Computed values

At the r2SCAN level, the orthorhombic U<sub>2</sub>Ru<sub>5</sub>In(041) surface (Pbam) shows an energy of adsorption of H<sub>2</sub>O (r²SCAN meta-GGA) of -0.71 eV, an energy of adsorption of NH<sub>3</sub> (r²SCAN meta-GGA) of -0.90 eV and a ΔE<sub>ad</sub>(H<sub>2</sub>O) − ΔE<sub>ad</sub>(NH<sub>3</sub>) from DFT with r²SCAN of 0.192 eV.
At the r2SCAN level, the ErFe3Co2 (11-20) surface (P6/mmm) (slab: large) shows an energy of adsorption of H<sub>2</sub>O (r²SCAN meta-GGA) of -1.22 eV, an energy of adsorption of NH<sub>3</sub> (r²SCAN meta-GGA) of -1.13 eV and a ΔE<sub>ad</sub>(H<sub>2</sub>O) − ΔE<sub>ad</sub>(NH<sub>3</sub>) from DFT with r²SCAN of -0.093 eV.
At the r2SCAN level, the (201) surface of MnPt2Cu5 (Pbam) shows an energy of adsorption of H<sub>2</sub>O (r²SCAN meta-GGA) of -0.65 eV, an energy of adsorption of NH<sub>3</sub> (r²SCAN meta-GGA) of -0.97 eV and a ΔE<sub>ad</sub>(H<sub>2</sub>O) − ΔE<sub>ad</sub>(NH<sub>3</sub>) from DFT with r²SCAN of 0.322 eV.
At the r2SCAN level, monoclinic Ni<sub>4</sub>B<sub>3</sub> (C2/c) shows an energy of adsorption of H<sub>2</sub>O (r²SCAN meta-GGA) of -0.71 eV, an energy of adsorption of NH<sub>3</sub> (r²SCAN meta-GGA) of -1.19 eV and a ΔE<sub>ad</sub>(H<sub>2</sub>O) − ΔE<sub>ad</sub>(NH<sub>3</sub>) from DFT with r²SCAN of 0.476 eV.